DFT results

Compound  System  Method  Remark  Result
bare W(100)  one impact of a neutral 25 eV He atom, incident along the normal, on a line that passes 1.65 Å from W at the top and 1.80 Å from W at the top, slab at 0 K, depths below the host's highest atom, negative above it  r2SCAN molecular dynamics  one trajectory, not a mean  distance from the projectile to its nearest atom (at 12.5 fs) 1.05 Å; distance from the projectile to its nearest atom (at 13.8 fs) 1.23 Å; distance from the projectile to its nearest atom (at 21.7 fs) 1.41 Å; distance from the projectile to its nearest atom (at 28.2 fs) 1.47 Å; distance from the projectile to its nearest atom (at 32.4 fs) 1.84 Å; distance from the projectile to its nearest atom (at 38.4 fs) 3.50 Å
clean (111)-oriented platinum surface  one impact of a neutral 6.8 eV Xe atom, approach at 30° from perpendicular, extrapolated incoming path passing two first-layer Pt atoms at 1.38 and 1.86 Å, target temperature 0 K, depth increasing inward from the highest host atom  r2SCAN molecular dynamics  one trajectory, not a mean  distance from the projectile to its nearest atom (at 122.8 fs) 2.63 Å; distance from the projectile to its nearest atom (at 152.8 fs) 2.70 Å; distance from the projectile to its nearest atom (at 211.7 fs) 3.25 Å; distance from the projectile to its nearest atom (at 240.4 fs) 3.68 Å; distance from the projectile to its nearest atom (at 269.2 fs) 3.91 Å; distance from the projectile to its nearest atom (at 327 fs) 4.64 Å
bare Cu(111)  one impact of a neutral 5 eV H atom, incident along the normal, on a line that passes 0.71 Å from Cu at the top and 1.90 Å from Cu at the top, slab at 0 K, depths below the host's highest atom, negative above it  r2SCAN molecular dynamics  one trajectory, not a mean; leaves out the loss to the electrons, which may be larger  distance from the projectile to its nearest atom (at 0.3 fs) 2.85 Å; distance from the projectile to its nearest atom (at 2.2 fs) 2.24 Å; distance from the projectile to its nearest atom (at 4 fs) 1.65 Å; distance from the projectile to its nearest atom (at 5.8 fs) 1.12 Å; distance from the projectile to its nearest atom (at 6.7 fs) 1.01 Å; distance from the projectile to its nearest atom (at 8 fs) 1.22 Å
bare monoclinic HfO2(-111)  one impact of a neutral 50 eV Ar atom, incident along the normal, aimed at a point 0.1 Å from the highest Hf atom, on a line that passes 1.69 Å from O at the top and 0.10 Å from Hf 0.9 Å below the top, slab at 0 K, depths below the host's highest atom, negative above it  r2SCAN molecular dynamics  the pseudopotentials make the closest collision's repulsion too high; one trajectory, not a mean  distance from the projectile to its nearest atom (at 26.8 fs) 1.66 Å; distance from the projectile to its nearest atom (at 33.8 fs) 2.54 Å; distance from the projectile to its nearest atom (at 40.2 fs) 2.90 Å; distance from the projectile to its nearest atom (at 46.5 fs) 3.32 Å
one-layer-thick 2D MoS2  one impact of a neutral 15 eV Ar atom, incidence: normal, impact parameters: 1.44 Å and 1.89 Å (two first-layer S atoms), slab temperature: 0 K, depth origin: topmost host atom, positive downward  r2SCAN molecular dynamics  one trajectory, not a mean  distance from the projectile to its nearest atom (at 70.3 fs) 2.41 Å; distance from the projectile to its nearest atom (at 88.2 fs) 2.64 Å; distance from the projectile to its nearest atom (at 101.4 fs) 2.99 Å; distance from the projectile to its nearest atom (at 113.9 fs) 3.50 Å; distance from the projectile to its nearest atom (at 126.2 fs) 4.07 Å
Si(100)-(2×1) surface with all dimers doubly occupied by F (one per dimer atom)  one impact of a neutral 25 eV Ar atom, incident along the normal, aimed at a point 0.1 Å from the highest atom, which is F, on a line that passes 0.11 Å from F 1.5 Å above the top and 0.60 Å from Si at the top, slab at 0 K, depths below the host's highest atom, negative above it  r2SCAN molecular dynamics  one trajectory, not a mean  distance from the projectile to its nearest atom (at 1.2 fs) 3.22 Å; distance from the projectile to its nearest atom (at 7.1 fs) 2.57 Å; distance from the projectile to its nearest atom (at 13.1 fs) 1.94 Å; distance from the projectile to its nearest atom (at 19.9 fs) 1.52 Å; distance from the projectile to its nearest atom (at 21.6 fs) 1.52 Å; distance from the projectile to its nearest atom (at 47 fs) 3.40 Å
structurally reorganized variant of NH2- and NH-bearing amorphous Si3N4  one impact of a neutral 25 eV Ar atom, incident along the normal, aimed at a point 0.1 Å from the middle of the widest gap between the top atoms, on a line that passes 1.87 Å from H 2.1 Å below the top and 0.54 Å from N 3.1 Å below the top, slab at 0 K, depths below the host's highest atom, negative above it  r2SCAN molecular dynamics  one trajectory, not a mean; a learned potential made the glass  distance from the projectile to its nearest atom (at 1.2 fs) 3.29 Å; distance from the projectile to its nearest atom (at 7.1 fs) 2.78 Å; distance from the projectile to its nearest atom (at 13 fs) 2.34 Å; distance from the projectile to its nearest atom (at 19.2 fs) 1.94 Å; distance from the projectile to its nearest atom (at 24.8 fs) 1.72 Å; distance from the projectile to its nearest atom (at 27.8 fs) 1.79 Å
graphite (0001) substrate  one impact of a neutral 14 eV Ar atom, approach at 45° from perpendicular, extrapolated incoming path passing two first-layer C atoms at 2.00 and 1.01 Å, target temperature 0 K, depth increasing inward from the highest host atom  r2SCAN molecular dynamics  one trajectory, not a mean  distance from the projectile to its nearest atom (at 1.3 fs) 3.47 Å; distance from the projectile to its nearest atom (at 9.2 fs) 3.02 Å; distance from the projectile to its nearest atom (at 17.2 fs) 2.67 Å; distance from the projectile to its nearest atom (at 25.3 fs) 2.47 Å; distance from the projectile to its nearest atom (at 34.4 fs) 2.11 Å; distance from the projectile to its nearest atom (at 38.6 fs) 2.04 Å
bare Si0.5Ge0.5(100), with buckled dimers (p(2×2))  one impact of a neutral 25 eV Ar atom, incident along the normal, aimed at a point 0.1 Å from the highest Si atom, on a line that passes 0.10 Å from Si 0.9 Å below the top and 1.97 Å from Ge 3.1 Å below the top, slab at 0 K, depths below the host's highest atom, negative above it  r2SCAN molecular dynamics  one trajectory, not a mean  distance from the projectile to its nearest atom (at 46.7 fs) 2.53 Å; distance from the projectile to its nearest atom (at 70 fs) 2.68 Å; distance from the projectile to its nearest atom (at 113.6 fs) 3.16 Å; distance from the projectile to its nearest atom (at 155.6 fs) 2.92 Å; distance from the projectile to its nearest atom (at 197.6 fs) 3.28 Å; distance from the projectile to its nearest atom (at 233.6 fs) 4.11 Å
clean (110)-oriented molybdenum surface  one impact of a neutral 5 eV H atom, incidence along the surface normal, impact parameter 0.87 Å with respect to first-layer Mo and 0.84 Å with respect to Mo at 2.1 Å depth, surface temperature 0 K, depth counted downward from the top host atom  r2SCAN molecular dynamics  one trajectory, not a mean; leaves out the loss to the electrons, which may be larger  distance from the projectile to its nearest atom (at 9.5 fs) 1.43 Å; distance from the projectile to its nearest atom (at 11.5 fs) 1.27 Å; distance from the projectile to its nearest atom (at 17.2 fs) 1.39 Å; distance from the projectile to its nearest atom (at 22.3 fs) 2.15 Å; distance from the projectile to its nearest atom (at 28 fs) 3.14 Å; distance from the projectile to its nearest atom (at 34.1 fs) 3.61 Å